Computed values

rupture of the Si–N linkage of the Si(NH2)2-NH moiety in a ring-shaped silicon nitride model cluster, Si(NH2)2NH(SiH2NH)3, by H3PO4 in water, 3 additional explicit water molecules, 1 M etchant, associative mechanism | r2SCAN-D4/SMD//B3LYP-D4 (remark: this method missed its lab check) | relative Gibbs energy of the pre-reactive complex (25 °C, separated reactants as zero) -22.9 kJ mol⁻¹ | Gibbs free energy of the first transition state (Si-O bond formation) relative to the separated reactants at 25 °C 13.4 kJ mol⁻¹ | free energy of intermediate 1 (adduct) at 25 °C with respect to the separated reactants -36.8 kJ mol⁻¹ | Gibbs free energy of the second transition state (H transfer) relative to the separated reactants at 25 °C -41.6 kJ mol⁻¹ | Gibbs free energy of the second intermediate (adduct) relative to the separated reactants at 25 °C -44.3 kJ mol⁻¹ | Gibbs energy ΔG of the Si–N bond-breaking transition state TS3 at 25 °C referenced to infinitely separated reactants -26.6 kJ mol⁻¹
Mo (Im-3m), C-H pair (interstitial C and interstitial H), 108-site supercell, 3.58 Å apart, sharing 1 host neighbour, C beside 6 Mo, H beside 4 Mo | RPBE on rescaled r2SCAN geometries (remark: not checked against measurements; the interaction reaches far, so further shells and periodic images may matter) | binding energy of the complex (positive if association is favoured) 0.083 eV